Simulation summary

[CCSD(T)//ωB97X-D3(BJ)] gas-phase EI fragmentation ScHCl₂ + e⁻ → [ScCl₂]⁺ + H + 2e⁻ (remark: not checked against measurements): minimum energy thermochemically required for the reaction at 0 K = 10.19 eV